DFT results

A freestanding (10-10) thin film (t = 1.78 nm) of Ti (P63/mmc, no. 194) (14 atomic layers thick, outermost Ti layer on each side 0.85 Å from the subsurface layer before relaxation) was studied in r2SCAN (remark: not checked against measurements; magnetic here, unlike the bulk, perhaps spuriously; the density wasn't fully converged), where its E − E_bulk per atom at 0 K equals 0.259 eV/atom and its effective surface energy γ_eff at 0 K (excess energy per nominal area) equals 2.13 J/m².
A freestanding (001) thin film (t = 1.78 nm) of titanium silicide (TiSi2) (Cmcm, no. 63) (10-atomic-layer-thick film) was studied in PBEsol on rescaled r2SCAN geometries (remark: not checked against measurements), where its E − E_bulk per atom at 0 K equals 0.177 eV/atom and its effective surface energy γ_eff at 0 K (excess energy per nominal area) equals 1.80 J/m².